## In-Ga-Zn oxide (amorphous, 1:3:6 metal atomic ratio), Zn atom (neighbours O at 1.93, 2.00 and 2.05 Å; H at 1.66 Å; nearest metal Zn at 2.92 Å; 1.66 Å from the defect) at an O vacancy holding two H (charge 0; as two H on metals; the missing O was bonded to 4 Zn; nearest metals Zn at 1.8 Å, Zn at 2.1 Å, Zn at 2.4 Å, Zn at 2.8 Å and Ga at 3.4 Å)
r2SCAN ΔSCF results
remark: not checked against measurements; a learned potential made the glass
Zn 2p binding energy relative to the average for zinc in the defect-free film: 0.25 eV

## clean (-111)-oriented monoclinic HfO2 surface, Br atom (bonded to 2 Hf of the surface) of reacted SiBr4 (split into Br3Si (on Hf and O) and Br (on Hf)), coverage 0.76 per nm²
r2SCAN ΔSCF on r2SCAN+rVV10 geometries results
remark: not checked against measurements; other products may be lower
Br 3d5/2 binding energy shift relative to Br bonded to Si in gas-phase SiBr4: -2.99 eV
initial-state term of ΔEB(Br 3d5/2) relative to Br attached to Si in SiBr4 gas: -1.63 eV
final-state contribution to the Br 3d5/2 core-level shift relative to Br bonded to Si in gas-phase SiBr4: -1.36 eV

## deprotonation of [Pt(C2H3N3)(H2O)3]²⁺ in water to give [Pt(C2H3N3)(OH)(H2O)2]⁺ and H⁺, ligand, in any protonation state: 1,2,4-triazole
PBE0-D3(BJ)/SMD//B3LYP-D4 with no outer waters and a literature proton hydration energy results
remark: the same calculation in ωB97M-V/SMD missed its lab check; the method's mean absolute error on like measurements is 4.1 log units
acid dissociation exponent at 25 °C: 0.0

## 4H-SiC(0001), with one OH on each top Si atom, band of the bend of OH bonded to Si (the higher in wavenumber of 2 such; one mode per cell) at the reacting site after the step O-H* + SiMe3(NMe2) → O-SiMe3* + HNMe2, 1.0 nm² cell
rev-vdW-DF2 results
remark: not checked against measurements; an idealized termination; the product may have lower forms
IIR per cell (E ⊥ surface): 0.1 km/mol

## gas-phase dissociation MnCp(CO)(N2) → MnCp(N2) + CO
r2SCAN-D4//ωB97X-D3(BJ) results
remark: not checked against measurements; a ground state's spin is unsure
bond strength (BDE, 0 K): 1.59 eV

## the reaction SiH* → H* + Si* on Rh(100)
r2SCAN+rVV10//rev-vdW-DF2 results
remark: not checked against measurements
reaction energy with each species adsorbed separately: -0.27 eV

## hydroxylated α-Al2O3(0001), with 15.3 bridging OH per nm², C atom (bonded to 3 H and C; one of 3 alike) of intact adsorbed Ta(NtBu)(NMe2)3, coverage 0.73 per nm²
r2SCAN ΔSCF on r2SCAN+rVV10 geometries results
remark: its lab check passed, but had no case like this
C 1s binding energy (referenced to the vacuum level of the adsorbate-free surface, calibrated to one measured line): 288.82 eV

## Mg substituting for one Ni atom 3.4 Å beneath the (100) surface of ferromagnetic Ni
rev-vdW-DF2 results
height of Mg relative to the top atomic plane of the clean surface: -3.42 Å
shift of Mg from its lattice site: 0.03 Å
distance between Mg and the closest Ni atom: 2.50 Å
Mg Bader charge: 1.50 e
change in the total magnetic moment of the slab: -1.8 Bohr magnetons
maximum host-atom displacement: 0.09 Å

## Ge (germanium), Mn_i, at the measured lattice, charge +2, spin 5/2, about Td symmetry, nucleus: Ge with 4 Ge at 2.44 to 2.45 Å, 5.02 Å from the atom with the most spin, mean of 4 alike
r2SCAN on HSE06 geometries results
Voronoi spin population of the atom: 0.020 electrons

## α-quartz silicon dioxide (No. 154), Zr_Si-C_O complex, in its lowest form at each charge
hybrid DFT (HSE06) results
remark: depends on the cell's size; not checked against measurements
lowest principal value of the force dipole tensor at defect charge q = +2, Fermi level at the top of the valence band (positive when it dilates the crystal): -17.6 eV
elastic dipole P_mid (intermediate eigenvalue, positive for outward expansion of the crystal), charge +2, EF = VBM: 2.6 eV
elastic dipole tensor, max. principal value (q = +2, EF at VBM, > 0 for expansion): 16.2 eV

## gallium zinc oxide (amorphous, 2 Ga per 1 Zn), Ga atom (bonded to 4 O; 2.70 Å from the defect) at interstitial H (charge -1; as H on metal; nearest metals Ga at 1.6 Å, Ga at 2.7 Å, Zn at 2.8 Å, Zn at 3.0 Å and Ga at 3.0 Å)
LAK on r2SCAN geometries results
remark: such values missed their lab check; a learned potential made the glass; usually not the lowest form at this charge; includes a lasting rearrangement of the glass
⁷¹Ga quadrupolar coupling constant C_Q: 30.7 MHz

## HCOOH* → CHOH* + O* on Mo(321) precovered with 10.8 F/nm², 1.11 nm² cell
rev-vdW-DF2 results
remark: not checked against measurements
reaction energy with each species adsorbed separately: -0.64 eV

## GaN (gallium(III) nitride), Mn_Ga-Mg_Ga complex, charge -1, spin 2, about Cs symmetry, nucleus: Ga with 4 N at 1.93 to 1.95 Å, 3.18 Å from the atom with the most spin, mean of 2 alike
DD-PBE0 on HSE06 geometries results
e²qQ/h for ⁶⁹Ga: -4.03 MHz
Voronoi spin population of the atom: 0.010 electrons

## amorphous Al2O3 on amorphous InGaZnO4, Al atom (bonded to 4 O at 1.72 to 1.87 Å; bonded to the added O; 3.8 Å into the amorphous Al2O3 from the interface) at interstitial O (charge 0; 2.3 Å into the amorphous Al2O3 from the interface) in a stack
HSE06 ΔSCF results
remark: atoms' shifts narrowly missed their lab check; one small model of the interface; includes a wider rearrangement of the stack; atoms move off their sites; the frozen core made Al's shifts 12% off in test molecules
Al 2p core-level shift relative to the same atom in the defect-free structure: 0.84 eV

## reaction ZrBr4(gas) + 4/3 Si3H8(gas) ⟶ ZrSi2(solid) + 2 SiBr2(gas) + 16/3 H2(gas)
RPBE//rev-vdW-DF2 results
remark: this method missed its lab check, putting depositions too far uphill
electronic reaction energy ΔEr: 3.10 eV
ΔrG at 200 °C, pi = 1 bar for every gas: 0.20 eV
ΔrG at 300 °C, pi = 1 bar for every gas: -0.34 eV
ΔrG at 400 °C, pi = 1 bar for every gas: -0.88 eV

## aqueous cleavage of the Si-C bond of Si(OH)3-CH2F (a cluster model of a low-k film, as made or after a plasma) by acid hydrolysis with H3O⁺, 3 further explicit waters, etchant at 1 mol/L, an alternative to the lowest path found, associative path
r2SCAN-D4/SMD//B3LYP-D4 results
remark: this method missed its lab check; probably too high, as the hydronium must stay beside the bond
Gibbs free energy barrier at 25 °C (largest rise from the reactants or any preceding minimum): 175.2 kJ/mol

## gallium zinc oxide (amorphous, 5 Ga per 1 Zn), Ga atom (bonded to 5 O at 1.83 to 2.08 Å), defect-free, quenched sample 3
r2SCAN with semicore states results
remark: such values missed their lab check; a learned potential made the glass
⁷¹Ga quadrupolar coupling constant C_Q: 25.1 MHz

## H3PO4 attack on a Sn(OH)3-OSn(OH)3 cluster representing SnO2 with Sn–O bond rupture in aqueous medium, no further explicit waters, etchant at 1 mol/L, a path on which the metal first binds the new group
ωB97M-V/SMD//B3LYP-D4 results
remark: this method missed its lab check; in ωB97M-V/SMD it lies below a neighboring minimum, so is no barrier from that side; includes the metal's uptake of water; the metal may hold too few waters; forms with a further bridge, which can be much lower, were left out
G_rel of the 4th TS (Sn–O bond-breaking step, 25 °C, separated reactants as reference): -11.9 kJ/mol

## Ru(0001)-(2×2) with 0.25 ML of O in hcp sites, Si atom (bonded to O and 3 C) of intact adsorbed SiMe3(OH), coverage 0.99 per nm²
r2SCAN+rVV10 results
Si–O bond length: 1.70 Å
smallest bonded Si–C distance: 1.85 Å
d_max(Si–C): 1.86 Å
height above the topmost non-hydrogen atom of the adsorbate-free surface: 2.5 Å

## H interstitial close to the Si(001)/Si2N2O interface, 4.5 Å into the amorphous Si2N2O from interface 2, bonded to 1 N at charge +1, bonded to 1 N at charge -1
HISS results
remark: one site in one model; shallow levels aren't counted; its depth differs with its charge
stable charge state throughout the Si band gap: 1 e

## HfSiO4 (I41/amd), Si on Hf's site next to a vacancy of O, charge -1, spin 1/2, about C1 symmetry, nucleus: Hf with 7 O at 2.06 to 2.32 Å, 3.92 Å from the atom with the most spin
hybrid DFT (HSE06) results
Voronoi spin population of the atom: 0.012 electrons
d contribution to the site's PAW-sphere spin magnetisation: 0.009 electrons

## hexagonal Ta2AlC (No. 194), vacancy-assisted germanium migration, on Al's site, paired with a vacancy of Al
RPBE on r2SCAN geometries results
remark: the same calculation in r2SCAN missed its lab check; diffusion in real samples may be far faster
Ea for diffusion, equilibrium cv, vs. bulk Al: 3.19 eV

## RhCl adsorbed on silicon-terminated RhSi(011) with the MnP structure (lattice axes b < a < c) and a precoverage of 3.8 Cl per nm², 1.58 nm² cell
rev-vdW-DF2 results
remark: this method missed its lab check on clean surfaces; an adsorbed state may be short-lived
shift in adsorption energy vs. the clean surface (positive if weaker): -0.02 eV

## Si(100)-(2×1):Cl with Cl–Si–Si–Cl dimers, surface Si atom (bonded to 3 Si, and to C of the adsorbate; 1.9 Å below the adsorbate-free surface's top heavy atom) beside reacted Hf(MeCp)2Me(OMe) (split into C13H17ClHfO (with Cl from the slab, with no bond to the surface) and CH3 (on Si)), coverage 0.42 per nm²
HSE06 ΔSCF on r2SCAN+rVV10 geometries results
remark: its lab check passed, but had no case like this; other products may be lower
Si 2p3/2 binding energy (referenced to the vacuum level of the adsorbate-free surface, calibrated to one measured line): 105.14 eV
Si 2p3/2 relative binding energy (substrate line set to zero): 0.07 eV

## gas-phase reaction ZrCl(OMe)3 → ZrCl(OMe)2 + OMe
a collision-limit estimate on PBE0-D3(BJ) results
remark: not checked against measurements
log10 of the upper limit to the high-pressure-limit rate constant (s⁻¹) at 200 °C: -30.8
log10 of the upper limit to the high-pressure-limit rate constant (s⁻¹) at 300 °C: -22.0
log10 of the upper limit to the high-pressure-limit rate constant (s⁻¹) at 400 °C: -15.8

## beta-Ga2O3 (010) (clean surface), Hf atom (in C6H18HfN3; bonded to 3 N, and to 2 O of the surface) of the adsorbed product of the step Hf(NMe2)4 → Hf(NMe2)3* + NMe2*, coverage 0.73 per nm²
r2SCAN on r2SCAN+rVV10 geometries results
remark: the surface is metastable, as it has a lower form; the product may have lower forms
net Bader charge of the hafnium atom in the ground state: 2.46 e
Bader charge of Hf with the core hole (hole charge included): 2.50 e
Bader electrons gained by the adsorbate upon core-hole creation (overestimates the charge transfer): 0.40

## reaction Ir(EtCp)(chd)* + O* → Ir(cyclo[C(CHCH3)CHCHCHCH])(chd)* + OH* on Ir(111), chd: 1,3-cyclohexadiene
harmonic transition-state theory on RPBE//rev-vdW-DF2 results
remark: an adsorbate's ring lies on the surface, and has nearly left its metal
log10 of the reverse rate constant in s⁻¹ at 300 °C, per site at unit coverages: -3.8

## the reaction (EtCp)* → cyclo[C(CHCH3)CHCHCHCH]* + H* on Ni/Si-terminated NiSi(010) (axes b < a < c)
optB88-vdW//rev-vdW-DF2 results
remark: not checked against measurements
reaction energy with each species adsorbed separately: -0.46 eV

## titanium-doped tetragonal-phase ZrO2 (P42/nmc), doping level 12.5% of cation sites, clamped to the polar phase's (001) plane at +2% biaxial strain, in its own lowest orientation, one quasi-random Zr28Ti4O64 cell
HSE06 on r2SCAN+rVV10 geometries results
remark: not checked against measurements; the tetragonal cell is distorted, and is tetragonal only on average
top of the occupied states relative to that of the polar orthorhombic Pca2_1 film, anion-aligned: -0.04 eV
CBO with respect to the polar Pca21 film, aligned at the anions: 0.23 eV

## otherwise unpassivated InAs(110) surface, reaction CH3* + H* → CH4(g) (recombinative desorption) at two top atoms that face each other across a trough (In-CH3 and As-H), 1.57 nm² cell
r2SCAN+rVV10 results
QTAIM (Bader) charge of the reacting In atom at the transition state: 0.87 e
QTAIM (Bader) charge of the reacting As atom at the transition state: -0.64 e
QTAIM (Bader) charge of the reacting H atom at the transition state: 0.09 e
QTAIM (Bader) charge of the reacting C atom at the transition state: -0.41 e

## gallium zinc oxide (amorphous, 1 Ga per 2 Zn), O atom (bonded to 1 Ga and 2 Zn; to 1 Ga and 3 Zn without the defect; 3.77 Å from the defect) at an O vacancy with one H 3.8 Å away (charge -1; as H on metal; the missing O was bonded to 2 Ga and 1 Zn; the metals nearest to the vacant site are Zn at 1.7 Å, Ga at 1.8 Å, Zn at 2.1 Å, Zn at 2.4 Å and Zn at 2.8 Å)
HSE06 on r2SCAN geometries results
remark: such values missed their lab check; a learned potential made the glass; metals trap two of the electrons, and in HSE06 such forms are almost never as stable as charge +1
¹⁷O C_Q: 3.84 MHz

## In-Ga-Zn oxide (amorphous, 1:2:1 metal atomic ratio), O atom (bonded to 1 In and 2 Ga; 3.22 Å from the defect) at interstitial H (charge -1; as a hydroxyl; nearest metals Ga at 2.3 Å, Ga at 2.4 Å, In at 2.5 Å, Ga at 2.6 Å and In at 2.9 Å)
DFT (r2SCAN) results
remark: such values missed their lab check; a learned potential made the glass; metals trap two of the electrons, and in HSE06 such forms are almost never as stable as charge +1; includes a lasting rearrangement of the glass
¹⁷O C_Q: 5.98 MHz
quadrupolar asymmetry parameter ηQ: 0.12